Simulation summary

CsGaMo2O8 (space group P-3m1) by DFT (r2SCAN) → n(Cs 5p) per atom summed over filled states 6.0, occupied Cs 5p band center relative to the valence band maximum -5.41 eV, n(Ga 4s) per atom summed over filled states 0.4, occupied Ga 4s band center relative to the valence band maximum -6.25 eV, n(Ga 4p) per atom summed over filled states 0.7, occupied Ga 4p band center relative to the valence band maximum -4.23 eV
MnPdRh2S8 (space group P2/m) by DFT (r2SCAN) → n(S 3p) per atom summed over filled states 4.3, sulfur 3p band centre (filled states only, Fermi level at zero) -5.29 eV
Fe2ZrF8 (space group C2/m) by r2SCAN+U → n(Fe 3d) per atom summed over filled states 6.1, occupied Fe 3d band center relative to the valence band maximum -3.30 eV, n(Zr 4d) per atom summed over filled states 1.5, occupied Zr 4d band center relative to the valence band maximum -6.38 eV, n(F 2p) per atom summed over filled states 5.6, occupied F 2p band center relative to the valence band maximum -5.25 eV
La8PtCu2 (space group C2/m) by DFT (r2SCAN) → n(Cu 3d) per atom summed over filled states 9.6, copper 3d band centre (filled states only, Fermi level at zero) -3.21 eV
C4H6O2N2 (space group Pc) by r2SCAN+rVV10 → n(C 2p) per atom summed over filled states 2.5, occupied C 2p band center relative to the valence band maximum -4.87 eV, n(H 1s) per atom summed over filled states 0.6, occupied H 1s band center relative to the valence band maximum -5.48 eV, n(O 2p) per atom summed over filled states 4.7, occupied O 2p band center relative to the valence band maximum -2.99 eV
La2GaBi (space group Cmcm) by r2SCAN+rVV10 → n(La 5d) per atom summed over filled states 2.0, n(La 4f) per atom summed over filled states 0.1, lanthanum 4f band centre (filled states only, Fermi level at zero) -1.23 eV, n(Ga 4s) per atom summed over filled states 1.2, gallium 4s band centre (filled states only, Fermi level at zero) -5.61 eV, n(Ga 4p) per atom summed over filled states 2.2
Mg2IrGe (space group P63/mmc) by DFT (r2SCAN) → n(Ir 5d) per atom summed over filled states 8.4, iridium 5d band centre (filled states only, Fermi level at zero) -2.82 eV, n(Ge 4s) per atom summed over filled states 1.6, germanium 4s band centre (filled states only, Fermi level at zero) -9.29 eV, n(Ge 4p) per atom summed over filled states 3.4, germanium 4p band centre (filled states only, Fermi level at zero) -3.65 eV
Ca2Au4GaAl3 (space group P-4m2) by DFT (r2SCAN) → n(Al 3p) per atom summed over filled states 2.5, aluminum 3p band centre (filled states only, Fermi level at zero) -3.20 eV
SrPtIn (space group P21/m) by DFT (r2SCAN) → n(Pt 5d) per atom summed over filled states 9.3, platinum 5d band centre (filled states only, Fermi level at zero) -2.99 eV, n(In 5s) per atom summed over filled states 1.4, indium 5s band centre (filled states only, Fermi level at zero) -5.59 eV, n(In 5p) per atom summed over filled states 2.3, indium 5p band centre (filled states only, Fermi level at zero) -2.67 eV
LaAu2In (space group P63/mmc) by DFT (r2SCAN) → n(La 5d) per atom summed over filled states 2.2, lanthanum 5d band centre (filled states only, Fermi level at zero) -2.79 eV, n(La 4f) per atom summed over filled states 0.2, lanthanum 4f band centre (filled states only, Fermi level at zero) -2.34 eV, n(Au 5d) per atom summed over filled states 9.6, gold 5d band centre (filled states only, Fermi level at zero) -4.78 eV
Zr2Zn2GaAl (space group P-6m2) by DFT (r2SCAN) → n(Zr 4d) per atom summed over filled states 3.4, zirconium 4d band centre (filled states only, Fermi level at zero) -2.01 eV, n(Zn 3d) per atom summed over filled states 9.9, zinc 3d band centre (filled states only, Fermi level at zero) -7.61 eV, n(Ga 4s) per atom summed over filled states 1.3, gallium 4s band centre (filled states only, Fermi level at zero) -7.14 eV
C16H18N2O9 (space group P1) by r2SCAN+rVV10 → n(C 2p) per atom summed over filled states 2.6, occupied C 2p band center relative to the valence band maximum -5.10 eV, n(H 1s) per atom summed over filled states 0.5, occupied H 1s band center relative to the valence band maximum -6.78 eV, n(O 2p) per atom summed over filled states 4.8, occupied O 2p band center relative to the valence band maximum -3.96 eV
Cr2Ni6Pt (space group C2/m) by DFT (r2SCAN) → n(Cr 3d) per atom summed over filled states 5.1, chromium 3d band centre (filled states only, Fermi level at zero) -2.28 eV, n(Ni 3d) per atom summed over filled states 8.8, nickel 3d band centre (filled states only, Fermi level at zero) -1.95 eV, n(Pt 5d) per atom summed over filled states 9.0, platinum 5d band centre (filled states only, Fermi level at zero) -4.18 eV
CaFe4Sn6 (space group I-42m) by DFT (r2SCAN) → n(Fe 3d) per atom summed over filled states 6.9, iron 3d band centre (filled states only, Fermi level at zero) -2.64 eV, n(Sn 5s) per atom summed over filled states 1.6, tin 5s band centre (filled states only, Fermi level at zero) -7.58 eV, n(Sn 5p) per atom summed over filled states 2.8, tin 5p band centre (filled states only, Fermi level at zero) -3.38 eV
W4Ir5Ga (space group P4/mmm) by DFT (r2SCAN) → n(W 5d) per atom summed over filled states 4.9, tungsten 5d band centre (filled states only, Fermi level at zero) -3.39 eV, n(Ir 5d) per atom summed over filled states 7.9, iridium 5d band centre (filled states only, Fermi level at zero) -3.73 eV, n(Ga 4s) per atom summed over filled states 1.0, gallium 4s band centre (filled states only, Fermi level at zero) -8.41 eV
EuPd2As2 (space group I4/mmm) by DFT (r2SCAN) → n(Eu 5d) per atom summed over filled states 1.7, n(Eu 4f) per atom summed over filled states 6.8, europium 4f band centre (filled states only, Fermi level at zero) -0.36 eV, n(Pd 4d) per atom summed over filled states 9.3, palladium 4d band centre (filled states only, Fermi level at zero) -3.30 eV, n(As 4s) per atom summed over filled states 1.5